YAgSe2 (P-421m) was studied in r2SCAN (remark: without LO-TO splitting), where its top optical phonon equals 197 cm-1.